First-principles data

Nb2AcK3O8 [P-3m1, #164]; DFT (r2SCAN); number of electrons in occupied 3p states per K atom 6.0; VBM-referenced center of mass of the occupied K 3p partial DOS -11.78 eV; number of electrons in occupied 6d states per Ac atom 1.1; VBM-referenced center of mass of the occupied Ac 6d partial DOS -2.09 eV; number of electrons in occupied 5f states per Ac atom 0.5; VBM-referenced center of mass of the occupied Ac 5f partial DOS -1.41 eV
BiLiKCl5 [C2/c, #15]; r2SCAN+rVV10; energy above hull (E_hull) 42 meV per atom; atomization energy per atom 3.17 eV/atom; crystal density 3.13 g/cc; E_form (SOC) -1.658 eV/atom
Co2FeHf8 [C2/m, #12]; DFT (r2SCAN); magnetization M 0.00 μB/atom
ZnF3 [R-3c, #167]; DFT (r2SCAN); Bader partial charge averaged over Zn sites 1.76 e; Bader partial charge averaged over F sites -0.59 e
CdLiPS4 [I-4, #82]; r2SCAN shifted to the HSE06 gap; ordinary refractive index at 589 nm 2.22; refractive index nc at 589 nm 2.15
PtPd14Mg [P4/mmm, #123]; DFT (r2SCAN); plasma frequency 5.00 eV; root-mean-square Fermi velocity 3.47 ×10⁵ m/s; ρ·λ 8.66 ×10⁻¹⁶ Ω m²; plasma frequency along the direction where it is lowest 4.65 eV; max. plasma freq. 5.16 eV; ρλ product along the best axis 8.28 ×10⁻¹⁶ Ω m²
LiNa2CsCl4 [Cmcm, #63]; r2SCAN+rVV10; atomic volume 25.2 A^3/atom
ordered Ta1.5Nb1.5Ir [R32, #155]; DFT (r2SCAN); interband imaginary permittivity ε″ at 0.5 eV 86; interband imaginary permittivity ε″ at 0.75 eV 68; interband imaginary permittivity ε″ at 1 eV 61; interband imaginary permittivity ε″ at 1.25 eV 39; interband imaginary permittivity ε″ at 1.5 eV 41; interband imaginary permittivity ε″ at 2 eV 38
InZr4Ge7 [I-4m2, #119]; DFT (r2SCAN); Bader partial charge averaged over Zr sites 1.43 e; Bader partial charge averaged over In sites -0.05 e; Bader partial charge averaged over Ge sites -0.81 e
Pd4Zr3Sb4 [I-42m, #121]; DFT (r2SCAN); energy above hull (E_hull) 0.0 meV per atom; atomization energy per atom 4.80 eV/atom; crystal density 7.81 g/cc; E_form (SOC) -0.828 eV/atom
CaK6I8 [Fm-3m, #225]; r2SCAN+rVV10 shifted to the HSE06 gap; lowest photon energy with direct absorption coefficient α_dir ≥ 10 μm⁻¹ 5.68 eV; direct optical absorption coefficient α at λ = 589 nm 0.00 per μm; ideal PCE at 0.5 μm absorber thickness (direct transitions only) 0.0 %
ordered Ba0.5Ca0.5Si2 [Pbam, #55]; DFT (r2SCAN); R(450 nm) 41 %; R(550 nm) 45 %; R(633 nm) 45 %; R(650 nm) 46 %
RuMoV [P4/nmm, #129]; DFT (r2SCAN); interband imaginary permittivity ε″ at 0.5 eV 53; interband imaginary permittivity ε″ at 0.75 eV 66; interband imaginary permittivity ε″ at 1 eV 72; interband imaginary permittivity ε″ at 1.25 eV 54; interband imaginary permittivity ε″ at 1.5 eV 64; interband imaginary permittivity ε″ at 2 eV 41
NiZnTl2F6 [P4/mmm, #123]; r2SCAN+U; electron effective mass m* 0.95 m_0
ZnCuNi2 [I4/mmm, #139]; DFT (r2SCAN); width of the hyperbolic region 0.00 eV; average interband ε₂ between 800 and 2500 nm 26
Pt3Rh7 [C2/m, #12]; DFT (r2SCAN); stiffness coefficient c11 474 GPa; stiffness coefficient c12 208 GPa; stiffness coefficient c13 158 GPa; stiffness coefficient c22 426 GPa; stiffness coefficient c23 210 GPa; stiffness coefficient c33 473 GPa